Simulation summary

trigonal In₆PN₄Sb (P3m1) by GGA-PBEsol => ΔH_f 0.10 eV per atom
GaAl5P5As (Cm) by HSE06 hybrid DFT => ΔH_f -0.68 eV per atom
trigonal In₂ZrF₆ (P3̄m1) by vdW-DF3-opt2 => ΔH_f -2.93 eV per atom
monoclinic V₂MoTe₆ (C2/m) by r2SCAN+rVV10 => ΔH_f -0.34 eV per atom
Hf2Pd3Ag (P4mm) by GGA-PBEsol => ΔH_f -0.67 eV per atom
tetragonal Be₅Se₂Te₃ (I4̄m2) by r2SCAN meta-GGA => ΔH_f -0.62 eV per atom
rhombohedral InAlPSb (R3m) by DFT-LDA => ΔH_f -0.17 eV per atom
tetragonal Cr₃MnAl₂ (P4mm) by HSE06 hybrid DFT => ΔH_f 0.64 eV per atom
pirquitasite (Ag₂ZnSnS₄) (I4̄) by HSE06 hybrid DFT => ΔH_f -0.49 eV per atom
BeCdSe2 (Pna21) by OFR2 (remark: doubtful: it includes the strain energy of another functional's geometry) => ΔH_f -0.75 eV per atom
tetragonal Rh₂PdSb (I4/mmm) by GGA-PBEsol => ΔH_f -0.28 eV per atom
ZrRhSb (F-43m) by RPA@r2SCAN => ΔH_f -1.09 eV per atom